Computed values

Calculations on an ordered monolayer of the phosphonic acid C4H11O3P (R-PO(OH)2 → RPO3* + H2, R = butyl) on adsorbate-free Co(0001) surface (1-molecule cell, 3.81 molecules/nm²) with optB88-vdW on rev-vdW-DF2 geometries (remark: not checked against measurements; noisy by about 0.05 eV) yield a work function of the surface without the monolayer of 5.23 eV.
With r2SCAN+rVV10, we obtain for an O vacancy near the interface of SiO2 on the polar faces of 4H-SiC (0.4 Å into the amorphous SiO2 from interface 2, the C face, (000-1), of 4H-SiC against SiO2, total charge 0, reaction: Si-C + H2 → Si-H + H-C) (remark: one path at one site in one model; not checked against measurements) an ETS − EIS of 0.79 eV, an activation energy of the reverse reaction of 2.68 eV and a ΔE = E_final − E_initial of -1.89 eV.